First-principles data

* the 180° domain wall on (010) in polar orthorhombic (Pca21) HfO2, with the tetragonal pattern reversed and the polar layers in register, which is locally Pbca, strained across the polar axis by -1.5% along a and 0% along b: PBEsol (remark: not checked against measurements) change in polarization across the wall (with oxygen staying in its cation tetrahedron) 113.1 μC/cm²